When CLu₆N₂ in C2/m is calculated with MACE-MPA-0 (machine-learned potential), the lowest q = 0 optical phonon frequency ν_opt (minus sign if imaginary) is 82.22 1/cm.